Calculations on HfCl$_{4}$ (hafnium tetrachloride) in C2/c, No. 15 with r2SCAN+rVV10 yield a computed smallest direct band-gap energy E$_{g}$,dir of 4.25 eV and a bandgap calculated with spin–orbit coupling (SOC) of 4.14 eV.